monoclinic HfO2, F interstitial defect (F_i), μ_i = μ_i(pure element) for every species by rev-vdW-DF2 with HSE06 band edges (remark: a lower state may be missing; not checked against measurements) -> E_form (E_F at midgap) -1.54 eV, q minimizing the formation energy E_f(q) at E_F = E_g/2 above the VBM -1 e
macedonite (TiPbO3), Si replacing O (Si_O), Wyckoff position 1b, coordinated by 1 Ti at an average distance of 1.76 Å, chemical potentials referenced to the elemental phases (Δμ_i = 0) by rev-vdW-DF2 with HSE06 band edges (remark: an unsure finite-size correction; not checked against measurements) -> E_form (E_F at midgap) 3.18 eV, q minimizing the formation energy E_f(q) at E_F = E_g/2 above the VBM 6 e
cubic ordered InAs0.25P0.75 [P-43m], O interstitial defect (O_i), atomically ordered alloy, each species in equilibrium with its pure elemental phase by rev-vdW-DF2 with HSE06 band edges (remark: a lower state may be missing; not checked against measurements) -> E_form (E_F at midgap) -1.31 eV, q minimizing the formation energy E_f(q) at E_F = E_g/2 above the VBM 0.00 e
low quartz (SiO2), Cr interstitial defect (Cr_i), μ_i = μ_i(pure element) for every species by rev-vdW-DF2 with HSE06 band edges (remark: a lower state may be missing; not checked against measurements) -> E_form (E_F at midgap) 2.97 eV, q minimizing the formation energy E_f(q) at E_F = E_g/2 above the VBM 1 e
cubic SrTiO3 [Pm-3m], Li on Sr's site, with the pure elements as reservoirs by r2SCAN with HSE06 band edges (remark: not checked against measurements) -> E_form (E_F at midgap) 4.16 eV, q minimizing the formation energy E_f(q) at E_F = E_g/2 above the VBM -1 e
cristobalite-like GeSe2 [I-42d], Sb replacing Ge (Sb_Ge), μ_i = μ_i(pure element) for every species by HSE06 (remark: not checked against measurements) -> E_form (E_F at midgap) 1.42 eV, q minimizing the formation energy E_f(q) at E_F = E_g/2 above the VBM -1 e, formation energy in the +1 charge state with the Fermi level at the valence band maximum 0.21 eV, formation energy in the 0 charge state with the Fermi level at the valence band maximum 1.43 eV, formation energy in the -1 charge state with the Fermi level at the valence band maximum 2.65 eV
wurtzite BeO [P63mc], Zr on Be's site, with the pure elements as reservoirs by rev-vdW-DF2 with HSE06 band edges (remark: not converged with the cell's size; an unsure finite-size correction; not checked against measurements) -> E_form (E_F at midgap) 5.66 eV, q minimizing the formation energy E_f(q) at E_F = E_g/2 above the VBM 2 e
2H-MoSe2, Y replacing Mo (Y_Mo), μ_i = μ_i(pure element) for every species by r2SCAN+rVV10 with HSE06 band edges (remark: not checked against measurements) -> E_form (E_F at midgap) -0.18 eV, q minimizing the formation energy E_f(q) at E_F = E_g/2 above the VBM -1 e